Calculated properties

clean InP(110), neutral As atom on P's site, 1.47 nm² cell by r2SCAN+rVV10 (remark: this method missed its lab check) => E_seg(6→surface), negative = favourable -0.23 eV, E_seg(6→2), negative = favourable -0.01 eV, energy change on moving the atom from the sixth layer to the third layer -0.04 eV, E(layer 4) − E(layer 6) 0.00 eV
bare GaSb(110) surface, neutral S atom on Sb's site, 1.58 nm² surface cell by rev-vdW-DF2//r2SCAN+rVV10 (remark: r2SCAN+rVV10 missed its lab check; may include the trapping of the dopant's carrier) => E_seg(6→surface), negative = favourable -0.59 eV, E_seg(6→2), negative = favourable -0.24 eV, energy change on moving the atom from the sixth layer to the third layer 0.01 eV, E(layer 4) − E(layer 6) -0.09 eV
clean GaSb(110), neutral Al atom on Ga's site, 1.58 nm² cell by rev-vdW-DF2//r2SCAN+rVV10 (remark: r2SCAN+rVV10 missed its lab check) => E_seg(6→surface), negative = favourable 0.17 eV, E_seg(6→2), negative = favourable -0.01 eV, energy change on moving the atom from the sixth layer to the third layer 0.01 eV, E(layer 4) − E(layer 6) 0.00 eV
clean GaAs(110), strained by +3.0% in its plane, neutral P atom on As's site, 1.44 nm² cell by RPBE//r2SCAN+rVV10 (remark: r2SCAN+rVV10 missed its lab check) => E_seg(6→surface), negative = favourable 0.18 eV, E_seg(6→2), negative = favourable -0.01 eV, energy change on moving the atom from the sixth layer to the third layer 0.03 eV, E(layer 4) − E(layer 6) 0.00 eV
bare (110) face of GaAs with −3.0% strain parallel to the surface, neutral Si atom on Ga's site, 1.27 nm² surface cell by RPBE//r2SCAN+rVV10 (remark: r2SCAN+rVV10 missed its lab check) => E_seg(6→surface), negative = favourable -0.26 eV, E_seg(6→2), negative = favourable -0.02 eV, energy change on moving the atom from the sixth layer to the third layer -0.10 eV, E(layer 4) − E(layer 6) 0.18 eV
Cl-covered Ge(110), neutral Sn atom on Ge's site, 1.36 nm² surface cell by ωB97M-V//r2SCAN+rVV10 (remark: r2SCAN+rVV10 missed its lab check; includes the strain of a crowded layer) => E_seg(6→surface), negative = favourable -0.06 eV, E_seg(6→2), negative = favourable -0.03 eV, energy change on moving the atom from the sixth layer to the third layer -0.04 eV, E(layer 4) − E(layer 6) -0.03 eV
bare GaAs(110) surface, neutral Be atom on Ga's site, 1.35 nm² surface cell by rev-vdW-DF2//r2SCAN+rVV10 (remark: r2SCAN+rVV10 missed its lab check) => E_seg(6→surface), negative = favourable 0.43 eV, E_seg(6→2), negative = favourable 0.17 eV, energy change on moving the atom from the sixth layer to the third layer 0.03 eV, E(layer 4) − E(layer 6) 0.00 eV
mixed-dimer (2×4) reconstruction of clean GaP(001), neutral Si atom on Ga's site, 2.36 nm² surface cell by r2SCAN+rVV10 (remark: this method missed its lab check; the reference's carrier lies at the surface, so it depends on that one's depth) => E_seg(6→surface), negative = favourable -0.38 eV, segregation energy from the sixth atomic layer to the second atomic layer (a fourfold site next to one cation) (negative if favourable) -0.51 eV, segregation energy from the sixth atomic layer to the second atomic layer (a fourfold site next to two cations) (negative if favourable) -0.53 eV, segregation energy from the sixth atomic layer to the second atomic layer (a threefold site next to one cation) (negative if favourable) -0.32 eV, E(layer 4) − E(layer 6) -0.38 eV